First-principles data

Task: estimate the r2SCAN meta-GGA result for MgCd2RuO6 (P21/c).
Answer: magnetization M 0.20 μ_B/atom

Task: estimate the r2SCAN meta-GGA result for AgMnIrO6 (silver manganese iridium oxide) (P-31c).
Answer: magnetization M 0.11 μ_B/atom

Q: What does r2SCAN+rVV10 give for RbGdBeTe3 (rubidium gadolinium beryllium telluride) (Cmcm)?
A: The magnetization M is 0.00 μ_B/atom.

Task: estimate the r2SCAN meta-GGA result for KIr(HF2)F4 (P1).
Answer: magnetization M 0.11 μ_B/atom

Task: estimate the r2SCAN+rVV10 result for K3TlNp2S6 (potassium thallium neptunium sulfide) (C2/m).
Answer: magnetization M 0.00 μ_B/atom

Task: estimate the r2SCAN meta-GGA result for EuMn2As2 (europium manganese arsenide) (P-3m1).
Answer: magnetization M 1.40 μ_B/atom

Task: estimate the r2SCAN+rVV10 result for C10H7Fe2NO7Se2 (P-1).
Answer: magnetization M 0.00 μ_B/atom

Task: estimate the r2SCAN meta-GGA result for intermetallic Rh2CoAl (Fm-3m).
Answer: magnetization M 0.75 μ_B/atom